First-principles data

α-stannous oxide, bromine replacing oxygen by DD-RSH-CAM -> Br–Sn nearest-neighbour bond length for charge +1 2.73 Å, distance of the Br atom from the lattice site, charge +1 0.21 Å